{"formula": "monoclinic Na2PbNiO4", "sg": "C2/c, #15", "xc": "r2SCAN+U", "remark": "the magnetic order is undecided", "magnetic moment [μB per atom]": 0.05}
{"formula": "monoclinic YB2C4", "sg": "Pm, #6", "xc": "r²SCAN", "magnetic moment [μB per atom]": 0.00}
{"formula": "ScZr4Pd5Pt10", "sg": "P4/m", "xc": "revTPSS", "magnetic moment [μB per atom]": 0.00}
{"formula": "rhombohedral KSbO3", "sg": "R-3, #148", "xc": "r2SCAN+rVV10", "magnetic moment [μB per atom]": 0.00}
{"formula": "Ru4AlSi3", "sg": "Im-3m", "xc": "r²SCAN", "magnetic moment [μB per atom]": 0.00}
{"formula": "trigonal TiV2Cl6", "sg": "P-31m, #162", "xc": "r2SCAN+U+rVV10", "remark": "the magnetic order is undecided", "magnetic moment [μB per atom]": 0.44}
{"formula": "monoclinic KHgAuSnTe4", "sg": "C2, #5", "xc": "r²SCAN", "magnetic moment [μB per atom]": 0.00}
{"formula": "monoclinic Bi2In3O8", "sg": "C2/m, #12", "xc": "r²SCAN", "remark": "the magnetic order is undecided", "magnetic moment [μB per atom]": 0.05}
{"formula": "rhombohedral FeInSn2O6", "sg": "R3, #146", "xc": "r²SCAN", "magnetic moment [μB per atom]": 0.38}
{"formula": "orthorhombic YNi2InO7", "sg": "Imma, #74", "xc": "r2SCAN+U", "magnetic moment [μB per atom]": 0.00}
{"formula": "trigonal La2WO6", "sg": "P31c, #159", "xc": "r2SCANh", "magnetic moment [μB per atom]": 0.00}
{"formula": "triclinic Cd2ZnAlSi2As5S", "sg": "P1, #1", "xc": "r²SCAN", "magnetic moment [μB per atom]": 0.00}
{"formula": "trigonal NiO", "sg": "P-3m1, #164", "xc": "r2SCAN+U", "magnetic moment [μB per atom]": 0.00}
{"formula": "monoclinic KTlIn2TeSe3", "sg": "P2_1, #4", "xc": "r2SCAN+rVV10", "magnetic moment [μB per atom]": 0.00}
{"formula": "LiGaTi2O6", "sg": "R3", "xc": "r²SCAN", "magnetic moment [μB per atom]": 0.00}
{"formula": "hexagonal Ti3Mo2Ge3", "sg": "P6_3/mcm, #193", "xc": "r²SCAN", "magnetic moment [μB per atom]": 0.00}
{"formula": "hexagonal ZrN", "sg": "P6_3/mmc, #194", "xc": "r²SCAN", "magnetic moment [μB per atom]": 0.00}
{"formula": "orthorhombic AgScS2", "sg": "Pnma, #62", "xc": "r2SCANh", "magnetic moment [μB per atom]": 0.00}
{"formula": "SrPd2Ge", "sg": "R-3m", "xc": "r²SCAN", "magnetic moment [μB per atom]": 0.00}
{"formula": "rhombohedral HfAl4C4", "sg": "R3m, #160", "xc": "r²SCAN", "magnetic moment [μB per atom]": 0.00}
{"formula": "Ni2PdSn4", "sg": "C2/m", "xc": "r²SCAN", "magnetic moment [μB per atom]": 0.00}
{"formula": "SrAcGaTiO6", "sg": "P21/m", "xc": "PBE0", "magnetic moment [μB per atom]": 0.00}
{"formula": "Cu2CdP8", "sg": "P21/c", "xc": "r2SCAN+rVV10", "magnetic moment [μB per atom]": 0.00}
{"formula": "3C-SiC", "sg": "F-43m", "xc": "HSE", "magnetic moment [μB per atom]": 0.00}